We ran ωB97X-D3(BJ) on the gas-phase reaction Hf(CH3O)(MeCp)2(CH3) + C6H5OH → Hf(OC6H5)(CH3O)(MeCp)2 + CH4 (second reactant: a molecular model of a phenolic hydroxyl; surface modeled: an oxidised carbon mask, or a resist) and found that its Hf–C interatomic distance for the bond that reacts in the first reactant is 2.27 Å, its BO_Mayer(Hf–C) of the reacting bond in reactant 1 is 1.07, its Hf partial charge in the first reactant (Hirshfeld scheme) is 0.56 e, its H–O interatomic distance for the bond undergoing reaction in the second reactant is 0.96 Å and its H-O Mayer BO (reacting bond, reactant 2) is 0.96. We ran ωB97X-D3(BJ) on the transition state of the gas-phase reaction Hf(MeCp)2(CH3)2 + cyclo[OSiH2OSiH2] → Hf(OSiH2OSiH2CH3)(MeCp)2(CH3) (singlet path; second reactant: a molecular model of a siloxane ring of two Si; surface modeled: silica) and found that its breaking Hf–C bond length is 2.45 Å, its Hf-C Mayer bond order (breaking bond) is 0.75, its breaking Si–O bond length is 1.70 Å, its Si-O Mayer bond order (breaking bond) is 0.87, its r(Hf–O) for the bond being formed is 2.27 Å and its forming-bond Hf-O Mayer BO is 0.26.